According to ωB97M-V/C-PCM//B3LYP-D4, the aqueous cleavage of the Si-O bond of Si(OH)3-OSiH3 (a cluster model of SiO2) by water (helped by acetic acid) (1 M etchant, 3 more waters treated explicitly, associative channel) (remark: this method missed its lab check; the change with temperature is unreliable) has a log10 of the reaction rate per bond in 1/s from the Eyring equation at 80 °C with 1 M etchant of -2.1.

At the rev-vdW-DF2 level, one Ni atom on free-standing monolayer 1H-TaS2 with one S vacancy in the upper face (at its deepest site) shows a z coordinate relative to the sheet's mid-plane of -1.73 Å, a QB(Ni) of 0.17 e, a Hirshfeld moment on Ni of 0.00 μB, a total spin moment M_tot of 0 μB, a minimum Ni–S distance of 2.11 Å and a minimum Ni–Ta distance of 2.62 Å.

According to GGA-PBEsol, a substitutional Zr impurity in fcc Cu (remark: this method missed its lab check) has a principal value of the isotropic elastic dipole tensor, P (positive = expansive) of 11.8 eV.

At the transition-state theory with Eckart tunneling on ωB97M-V//ωB97X-D3(BJ) level, the gas-phase ligand exchange Ir(EtCp)(chd) + AlH3 → IrH(chd) + AlH2(EtCp) (chd: 1,3-cyclohexadiene) (remark: not checked against measurements; in ωB97M-V at 300 °C it's limited by the products' separation, so only an upper bound) shows a log10 of the reaction efficiency k/k_coll at 100 °C in the high-pressure limit of -20.5, a log10 of the reaction efficiency k/k_coll at 200 °C in the high-pressure limit of -15.6, a log10 of the reaction efficiency k/k_coll at 300 °C in the high-pressure limit of -12.4 and a log10 of the reaction efficiency k/k_coll at 400 °C in the high-pressure limit of -10.1.

At the HSE06 (partly with r²SCAN force constants) + T-matrix and Boltzmann transport level, P at the Ga position in α-Ga₂O₃ (+2 charge state, 1 × 10²⁰ defects per cm³, excluding scattering by free carriers, isotropic average) (remark: the same calculation in r2SCAN missed its lab check on dopants that give free carriers; the defect's scattering is probably a little low) shows a LTC at 300 K with the defect modelled solely by changes in interatomic force constants of 13.5 W/mK.

According to r²SCAN, cleavage on the (001) plane of WSi₂ (tungsten silicide) (I4/mmm, no. 139) (C11b structure, cleaved between layers 1.32 Å apart, both surfaces Si-terminated) has an unrelaxed E_sep (opening δ = 1.4 Å) of 4.149 J/m², an unrelaxed E_sep (opening δ = 1.9 Å) of 4.863 J/m², an unrelaxed E_sep (opening δ = 2.6 Å) of 5.229 J/m², an unrelaxed E_sep (opening δ = 3.6 Å) of 5.384 J/m² and an unrelaxed W_sep at large separation of 5.436 J/m².

At the RPBE ΔSCF on r²SCAN+rVV10 geometries level, an O atom (bonded to H and C; donating an H bond to O) of intact adsorbed HCOOH on Ir(111), with a quarter layer of O in fcc hollows (2×2) (coverage 0.98 per nm²) shows an O 1s binding energy (referenced to the Fermi level, calibrated to one measured line) of 533.16 eV.

At the HSE06 (partly with r²SCAN force constants) + T-matrix and Boltzmann transport level, a substitutional Sb impurity in cubic diamond (C) (zero net charge, N↑ − N↓ = 1) (remark: the same calculation in r2SCAN missed its lab check; leaves out scattering by the defect's spin or reorientation; rough, as its electronic state depends on the k-points; the force constants are rough) shows a lattice heat conductivity for 1 × 10¹⁷ defects per cubic centimetre at 300 K of 2560 W/mK, a lattice thermal conductivity at 300 K for a defect concentration of 1 × 10¹⁸ cm⁻³ of 2320 W/mK, a lattice thermal conductivity at 300 K for a defect concentration of 1 × 10¹⁹ cm⁻³ of 1440 W/mK and a phonon thermal conductivity at 300 K and a defect density of 1 × 10²⁰ cm⁻³ of 429 W/mK.

According to r²SCAN, a Ga atom (bonded to 4 O; 3.99 Å from the defect) (the lower in coupling of 2 such) at an O vacancy (charge 0; the missing O was bonded to 1 In, 1 Ga and 2 Zn; nearest metals Ga at 1.8 Å, In at 2.3 Å, Zn at 2.5 Å, Zn at 2.5 Å and Zn at 3.2 Å) in amorphous InGaZnO₄ (remark: such values missed their lab check; a learned potential made the glass) has a ⁷¹Ga quadrupole coupling constant (C_Q) of 8.0 MHz and an EFG asymmetry parameter η of 0.79.

At the r²SCAN+rVV10 level, 1-hexene adsorbed on SiOCH, modeled as methylated amorphous SiO₂ with 2.8 Si-CH₃ and 1.4 OH per nm² (1.45 nm² supercell) (remark: one patch of a glass that a learned potential made; the slab may have a lower form) shows a change in the cell's dipole moment on adsorption (positive if its positive end points outward) of 0.06 e Å, a zero-point vibrational energy correction to E_ads of 0.03 eV and an adsorption entropy ΔS_ads at 250 °C and 1 bar, harmonic approximation of -170 J/(mol K).

According to HSEsol, Sn at the Hf position in zircon-type HfSiO₄ (most stable configuration of each charge state) (remark: not checked against measurements) has a defect relaxation volume for q = 0 of -1.4 Å^3, a strain derivative of the formation energy in charge state 0 under tensile biaxial strain in the (001) plane of 62 meV/% and a strain derivative of the defect formation energy under uniaxial tension along [100], charge state 0 of 29 meV/%.

At the rev-vdW-DF2 level, RhF₃ on the (111) surface of rhodium (remark: this method missed its lab check; some starts fell apart, so it may be short-lived) shows an energy of adsorption (negative = exothermic) of -3.71 eV and a formation energy referenced to solid Rh and gas-phase HF and H₂ of 1.11 eV.

According to LDA, wurtzite AlN alloyed with Zn at 2.08% of the metal sites and O at 2.08% of the non-metal sites (fully relaxed, single Al₄₇ZnN₄₇O SQS) has a longitudinal bulk acoustic wave velocity along the c axis, open circuit of 10.85 km/s.

At the LDA on r²SCAN+rVV10 geometries level, a slab model of the orthorhombic Pca21 Hf₀.₅Zr₀.₅O₂ (100) surface (free-standing, 6 cation layers) (polar axis c, Hf and Zr in alternate planes, 1×2 cell, bare, doped with 1 Si for Hf per 51 Å² cell, dopants in the second cation layer at the face with the lower vacuum level before doping) (remark: not checked against measurements; the doped film is only metastable) shows a silicon doping energy ΔE for film + SiO2 (α-cristobalite) → doped film + HfO₂ (monoclinic) of 0.272 eV per Si and a Δ(ΔE_vac) on doping (higher minus lower vacuum-level face of the undoped film) of -0.06 eV.

According to r²SCAN+rVV10, EtSH adsorbed on AlN(0001), with NH2 on three in four of the top Al atoms and NH3 on the rest (molecular adsorption, coverage 1.00 nm⁻²) (remark: the slab has an unscreened polarization field) has an E_def(surface) of 0.01 eV, a ΔE_def of the adsorbate of 0.00 eV, an interaction energy of the strained adsorbate and surface in the distortion/interaction analysis of -0.40 eV and a nonlocal dispersion contribution to the adsorption energy of -0.22 eV.

At the ωB97X-D3(BJ) level, gaseous SnMe2Cl2⁺ (doublet, cation of: dichlorodimethyltin) shows a zero-point energy EZP of 1.987 eV.

At the r²SCAN+rVV10 level, the reaction O-H* + MoO2Cl2 → O-MoO2Cl* + HCl at a full inhibitor layer of acetylacetone (enol) (bound by Hacac + OH* → C5H7O2* + H2O; 3.6 per nm²), less one molecule per cell, on a-Al₂O₃ slab with 7.2 surface OH per nm² (1.11 nm² supercell) (remark: one patch of a glass that a learned potential made; the slab has a lower form) shows a Bader partial charge on the reacting O atom in the transition-state structure of -1.25 e, a Bader partial charge on the reacting H atom in the transition-state structure of 0.56 e, a Bader partial charge on the reacting Mo atom in the transition-state structure of 2.56 e and a Bader partial charge on the reacting Cl atom in the transition-state structure of -0.69 e.

According to HSE06 on r²SCAN geometries, a Zn atom (bonded to 4 O; 2.60 Å from the defect) at an O vacancy (charge 0; the missing O was bonded to 2 In and 2 Zn; nearest metals In at 2.1 Å, Zn at 2.1 Å, Zn at 2.6 Å, In at 3.2 Å and In at 3.5 Å) in amorphous In-Ga-Zn oxide (In:Ga:Zn = 4:2:3) (remark: such values missed their lab check; a learned potential made the glass; it may ionize in a larger cell; includes a lasting rearrangement of the glass) has a ⁶⁷Zn C_Q of 30.4 MHz.

At the r²SCAN level, H in an interstitial position neighboring F at the O position in monoclinic HfO₂ (charge 0, at a 3-fold site of O, C1 symmetry, atom: the defect's F, with 1 H, 3 Hf and 5 O as neighbours) shows a highest single-atom vibrational wavenumber with all other atoms frozen of 454 1/cm, an Einstein wavenumber along the intermediate principal axis (all other atoms fixed) of 348 1/cm and an Einstein wavenumber along the softest principal axis (all other atoms fixed) of 284 1/cm.

At the scalar-relativistic CCSD(T) level, an isolated pair of neutral Ba and Ta atoms (lowest electronic state found, relative to the separate atoms) (remark: not checked against measurements) shows a V(r = 0.4 Å) of 8609.3 eV, a V(r = 0.7 Å) of 1343.0 eV, a V(r = 0.8 Å) of 798.8 eV, a V(r = 0.9 Å) of 496.6 eV, a V(r = 1 Å) of 318.0 eV and a V(r = 1.1 Å) of 206.8 eV.

According to optB86b-vdW, a bilayer of GaSe-type In2SSe (Se-In-In-S from the bottom) on InSe midway between AbbA BaaB and AbbA CbbC stacking (stacking listed bottom to top, anions in uppercase, layers strained to a common in-plane lattice constant) (remark: not checked against measurements) has a Δφ (electrostatic potential in vacuum, above minus below) of -231.8 mV.

At the optB88-vdW//rev-vdW-DF2 level, the Langmuir–Hinshelwood reaction between MoNCl₄* and H* giving MoNCl₃* and HCl* on Mo/N-terminated beta-Mo₂N(001) (remark: the same calculation in rev-vdW-DF2 missed its lab check; the saddle is only one stage's, and another may be higher; DFT didn't follow the whole path; the saddle is mainly another motion than the bond's breaking) shows a transition-state energy relative to the separately adsorbed reactants of 2.50 eV.

At the scalar-relativistic Hartree-Fock level, the indium–gold neutral-atom pair in isolation (pair energy minus the sum of the isolated-atom energies, lowest state found) (remark: not checked against measurements) shows a V(r = 0.9 Å) of 502.9 eV, a V(r = 1 Å) of 321.9 eV, a V(r = 1.1 Å) of 209.2 eV, a V(r = 1.2 Å) of 137.7 eV, a V(r = 1.3 Å) of 91.23 eV and a V(r = 1.4 Å) of 59.69 eV.

According to r²SCAN, O trapped at a vacancy of Au in Au-Al compound AuAl₂ (Fm3̄m, no. 225) (O at a site neighboring 3 Al) has a net Bader charge of oxygen of -1.78 e and an oxygen atomic volume V from Bader partitioning of 15.8 Å^3.